Computed values

crystal	symmetry	method	bulk modulus K [GPa]
PbSi2N4	Cc	MACE-MPA-0 (machine-learned potential)	162
Ga2InBAs4	Pm	PET-OMAD-S (machine-learned potential)	69
CrW7N8	P3m1	SevenNet-l3i5 (machine-learned potential)	214
NiCo4Mn5	P4/mmm	MACE-MPA-0 (machine-learned potential)	172
ordered Cd0.25Zn0.75S	P-43m	PBEsol	74
Ir3Ti3GeSi2	P-62m	MACE-MPA-0 (machine-learned potential)	193
MoTa2HfC4	R3m	PET-MAD-S 1.6 (machine-learned potential)	256
Sc2ZnO4 spinel	-	rigid-ion Morse (force field)	168